Crystal; Space group; Functional; Remark; Energy of mixing from InGaAl2N4 and InGaAl2P4 in the Pm structure [meV/atom]
Al2GaInN3P; Pm, No. 6; LDA; doubtful: it includes the strain energy of another functional's geometry; 266.3